{"compound": "Cu2MoO4", "space_group": "Fd-3m, #227", "system": "hole-type charge carriers", "method": "HSE06 + spin-orbit coupling", "Seebeck coefficient α for a doping density of 1e+18/cm³ at room temperature [uV/K]": 724, "Seebeck coefficient α for a doping density of 1e+19/cm³ at room temperature [uV/K]": 527, "Seebeck coefficient α for a doping density of 1e+20/cm³ at room temperature [uV/K]": 338, "Seebeck coefficient α for a doping density of 1e+21/cm³ at room temperature [uV/K]": 181}